Calculated properties

crystal; system; functional; remark; most stable charge state over the full E_F range of the a-In₂O₃ bandgap [e]
O vacancy in the vicinity of the a-In₂O₃/a-HfO₂ interface; site in the amorphous HfO₂ film, 5.5 Å off interface 2, CN = 4 (Hf); r²SCAN; "one site in one model; shallow levels aren't counted; a lower structure may be missing"; 2